Calculated properties

Crystal	System	Functional	Remark	Result
adsorbate-free Ru(0001)	Br atom (bonded to 3 Ru of the surface) of reacted HBr (split into Br (on Ru) and H (on Ru)), areal coverage of 0.99 per square nanometer	PBEsol ΔSCF on r²SCAN+rVV10 geometries	other products may be lower	Br 3d5/2 binding energy (referenced to the Fermi level, calibrated to one measured line) 69.40 eV
amorphous Al2O3 with 7.2 OH per nm²	Br atom (bonded to Hf, and to Al of the surface) of intact adsorbed HfBr4, coverage 0.90 per nm²	r²SCAN ΔSCF on r²SCAN+rVV10 geometries	its lab check passed, but had no case like this; one small patch, and a learned potential made the glass; the surface is metastable, as it has a lower form; a bond of the surface opens	Br 3d5/2 XPS peak position on a binding-energy scale zeroed at the adsorbate-free surface's vacuum level and calibrated with one measured line 73.81 eV